Simulation summary

compound & case & theory & remark & one third of the trace of the static dielectric tensor at fixed strain & static dielectric constant perpendicular to the film plane at constant strain & mean optical dielectric constant & static relative permittivity ε_r along the long axis a at constant strain & ε_22^S (static) & static k value along the polar c axis at fixed strain \\
\hline
N-doped Pca2₁ ZrO2 with N substituting on 3.12% of the anion sublattice and compensating O vacancies on 1.56% of O sites & (001) film under +2% biaxial epitaxial strain, Zr32O61N2 cell & LDA & not checked against measurements & 26.5 & 27.4 & 5.59 & 22.9 & 29.1 & 27.4 \\